Computed values

We ran r2SCAN+rVV10 on intermetallic CsSrBi (space group Pnma) and found that its energy of formation is -0.90 eV/atom.

When intermetallic CeGdPt (space group Pnma) is calculated with r2SCAN, the energy of formation is -0.85 eV/atom.